Calculated properties

Si, complex of substitutional Sn and the Si self-interstitial (Sn$_{\mathrm{Si}}$–Si$_{\mathrm{i}}$), charge +2, atom: Si with 9 Si at 2.47 to 2.83 Å and 1 Sn at 2.84 Å, part of the defect / r²SCAN ΔSCF (remark: such values missed their lab check; one k-point can split like atoms by about 0.3 eV; the frozen core may make Si's shifts 10 to 20% too large) / Si 2p core-level shift (CLS) referenced to the ideal bulk crystal: 1.87 eV / initial-state Si 2p binding-energy shift with respect to the pristine crystal: 1.95 eV / core-hole screening component of the silicon 2p XPS chemical shift vs. the defect-free crystal: -0.08 eV
crystalline Si(001) with a nitrided SiO$_{2}$ overlayer, Si atom (bonded to 3 Si at 2.34 to 2.37 Å; 0.0 Å from the defect's centre; 0.3 Å into the Si from the interface) at a Si dangling bond (backed by three Si, a model of the Pb1 centre) (charge -1; 0.3 Å into the Si from the interface) in a stack / r²SCAN ΔSCF on HSE06 geometries (remark: atoms' shifts narrowly missed their lab check; one small model of the interface; the frozen core made Si's shifts 12% too large in test molecules) / change in the same atom's Si 2p binding energy on introducing the defect: -1.66 eV
layer of (001)-oriented m-HfO$_{2}$ with an amorphous SiO$_{2}$ underlayer, Si atom (bonded to 3 O at 1.68 to 1.73 Å and 1 Hf at 3.00 Å; 1.4 Å from the defect's centre; 0.6 Å into the amorphous SiO2 from the interface) at an O vacancy (charge 0; 0.2 Å into the monoclinic HfO2 from the interface) in a stack / PBEsol ΔSCF on HSE06 geometries (remark: atoms' shifts narrowly missed their lab check; one small model of the interface; the frozen core made Si's shifts 12% too large in test molecules) / ΔBE(Si 2p) vs. the interior mean of defect-free amorphous SiO$_{2}$: -1.75 eV / initial-state (IS) core-level shift ΔE$_{IS}$ of Si 2p, with the mean binding energy inside the defect-free amorphous SiO$_{2}$ taken as zero: -0.70 eV / screening contribution to the Si 2p binding-energy shift with respect to the average inside the a-SiO$_{2}$ without the defect: -1.05 eV
4H-SiC with SiO$_{2}$ films on its polar faces (model 4), Si atom (bonded to 4 O at 1.62 to 1.65 Å; 1.8 Å into the amorphous SiO2 from the interface at the Si face (0001) of 4H-SiC) in a stack / r²SCAN ΔSCF on HSE06 geometries (remark: atoms' shifts narrowly missed their lab check; one small model of the interface; the frozen core made Si's shifts 12% too large in test molecules; includes this model's interface dipole) / Si 2p XPS peak shift toward higher binding energy from the average position inside the 4H-SiC: 2.47 eV